Calculated properties

crystal; space group; system; functional; remark; result
Ba3MnNb2O9; P-3m1; neutral O vacancy (next to 1 Mn and 1 Nb), 30-atom cell; vdW-DF2; -; "total spin magnetic moment of the cell 8.008 μB; largest local spin magnetic moment μ_spin 4.274 μB"
MoHfGe; P31m, No. 157; neutral Hf_Mo center, 27-atom cell, μ_i = μ_i(pure element); DFT (PBEsol); -; E_f -0.16 eV
NbEuNaKO5 (100) surface; P4/nmm, No. 129; 8.5 Å thick; HSE06 hybrid DFT; -; largest local spin magnetic moment μ_spin 6.000 μB
Al2Ti5CN2; R-3m, No. 166; Bi_Ti center (next to 6 N), 1 of 20 replaced; vdW-DF2; -; DOS near E_F (about ±0.4 eV) 0.487 states/eV per atom
magnesium sulphide (MgS); Pmmn, No. 59; neutral V_Mg center (site 2 of 2), 72 atoms/cell; HSE06 hybrid DFT; -; "calculated largest energy gap near the Fermi level 3.110 eV; total spin magnetic moment of the cell 2 μB; largest local spin magnetic moment μ_spin 0.407 μB"
ordered Al0.2Ga0.8P0.4As0.6; Cm, No. 8; -; DFT (PBEsol); -; electron effective mass 0.08 m₀
D019 SnFe3; P63/mmc, No. 194; Si_Sn center, 16.7% Si substitution; r²SCAN+rVV10; -; "DOS near E_F (about ±0.4 eV) 0.539 states/eV per atom; spin polarisation near the Fermi level -30.62 %; total spin magnetic moment of the cell 46.97 μB; largest local spin magnetic moment μ_spin 2.758 μB"
MnCs2F2Cl4; I4/mmm, No. 139; -; HSE06 hybrid DFT; -; calculated bandgap energy 2.13 eV
FeRuCrGe; R3m, No. 160; Ga_Ge center, 1 of 8 replaced; DFT (PBEsol); doubtful; "total spin magnetic moment of the cell 0.060 μB; largest local spin magnetic moment μ_spin 1.961 μB"
SnPb4S5 (010) surface; C2/m, No. 12; 8.3 Å thick; HSE06 hybrid DFT; -; electron affinity 3.06 eV
Cu9AuPt2; P4/mmm, No. 123; neutral V_Pt center, 48-atom cell, μ_i = μ_i(pure element); optPBE-vdW; doubtful: it includes the strain energy of another functional's geometry; E_f 1.49 eV
WHfSi; Pnma, No. 62; C_Si center, 1 of 8 replaced; DFT (PBEsol); -; DOS near E_F (about ±0.4 eV) 0.410 states/eV per atom